| Formula | Case | Functional | Remark | Reaction energy ΔE referenced to the isolated molecule and the bare glass, negative if favorable [eV] |
|---|---|---|---|---|
| glassy Ta₃N₅ | reaction Ta-N + HF → Ta-F + H-N of one molecule with one Ta-N bond, for one representative 1.91 Å Ta–N bond, attacked Ta coordinated by 5 N, leaving N by 3 Ta, at 118° and 127° to the breaking bond | r2SCAN+rVV10 | this method missed its lab check on reaction energies; a learned potential made the glass; other bonds change too; the search is unsure in glasses with a metal; the molecule splits at another bond first; the attacked bond doesn't fully break | -0.26 |